PBEsol run on InGa2Al3As6 (space group P3m1, #156), (0001) biaxial strain, ε = +1.5% finished: mean atomic volume = 24.2 Å^3/atom
WC run on SrRuIrS6 (space group P312, #149) (remark: doubtful: it includes the strain energy of another functional's geometry) finished: formation energy = -0.57 eV per atom
HSE06 run on AlRhF6 (space group R-3, #148) finished: effective mass of electrons = 2.74 m_0
TASK run on SrCuCl4 (space group I4/mcm, #140) (remark: not the ground state; doubtful) finished: hole conductivity effective mass (directional harmonic mean) = 1.158 m_0
rVV10 run on SrAuIn2Ge (space group I4mm, #107) finished: mean atomic volume = 26.3 Å^3/atom
PBEsol run on BaScF5 (space group P4/mmm, #123), at the lattice parameters of BaYF5 (remark: without LO-TO splitting) finished: highest-frequency Γ mode without LO–TO splitting = 448 1/cm
HSE06 run on BaPt4Au (space group P-6m2, #187) finished: aggregate compressional wave velocity VP = 3.841 km/s, transverse elastic wave velocity in the polycrystal = 2.001 km/s, Debye characteristic temperature from elastic data = 246.8 K
HSE06 run on KLiTlSb (space group R3m, #160), at the lattice parameters of RbLiTlSb finished: calculated smallest direct gap = 1.274 eV
r2SCAN run on InGa2AlAs4 (space group Pmm2, #25), (100) biaxial strain, ε = +1.6% finished: strain energy Es = 5.619 meV per atom, average in-plane stress (tensile positive) = 2.289 GPa
PBEsol run on Cd2BiSbO6 (space group R-3, #148) (remark: without LO-TO splitting) finished: highest-frequency Γ mode without LO–TO splitting = 625 1/cm
CAM-B3LYP run on Cu2HgSiS4 (space group Pc), +3% shear strain between [001] and [010] finished: calculated energy gap = 4.76 eV
r2SCAN run on Mg4BiSbAs2O12 (space group Amm2, #38) finished: crystal density = 4.917 g/cm^3, nearest-neighbor distance averaged over all atoms = 1.857 Å, lattice constant a = 5.364 Å, lattice constant b = 7.881 Å, unit-cell parameter c = 12.30 Å, average distance between Bi and its 4 nearest neighbours = 2.227 Å
PET-OMAD-S (machine-learned potential) run on Ca2PtH4 (space group I4/mmm) finished: c44 = 31.96 GPa, Voigt-Reuss-Hill Poisson ratio ν_VRH = 0.232, aggregate compressional wave velocity VP = 4.301 km/s, transverse elastic wave velocity in the polycrystal = 2.541 km/s, Debye characteristic temperature from elastic data = 368.4 K
vdW-DF2 run on MnCr2Se4 (space group P-1) (remark: doubtful: it includes the strain energy of another functional's geometry) finished: formation energy = -0.39 eV per atom
r2SCAN run on CsAuMgTe2 (space group Cmme, #67), (010) biaxial strain, ε = +3% finished: mean atomic volume = 37.7 Å^3/atom
CAM-B3LYP run on In2ScAlAs4 (space group R3m, #160) finished: calculated smallest direct gap = 3.857 eV
r2SCAN run on SrMg2Hf2O7 (space group I4/mmm, #139) finished: effective mass of electrons = 0.53 m_0
PBEsol run on Cs2PdF6 (space group P-3m1, #164) finished: calculated energy gap = 2.25 eV
r2SCAN run on Ta2V3Mn (space group R-3m, #166), at the lattice parameters of Zr2V3Mn finished: softest optical mode frequency at q = 0 (negative if unstable) = 127.7 1/cm
r2SCAN run on MgZn5S3Te3 (space group P3m1, #156) finished: formation energy = -0.76 eV per atom
r²SCAN+SOC run on LaCoP (space group I41md, #109), (001) biaxial strain, ε = +0.8% finished: electronic DOS in a window of about ±0.2 eV centered on the Fermi energy = 1.020 states/eV per atom, strain energy Es = 1.455 meV per atom, average in-plane stress (tensile positive) = 1.407 GPa
PBEsol run on PtAlSn (space group F-43m) finished: bulk elastic modulus = 126 GPa
LDA (VWN) run on SrMgZn2Ga2 (space group P-3m1, #164) finished: electronic DOS in a window of about ±0.2 eV centered on the Fermi energy = 0.394 states/eV per atom
PBEsol run on Mg2SnGeO6 (space group R3) finished: softest optical mode frequency at q = 0 (negative if unstable) = 168.9 1/cm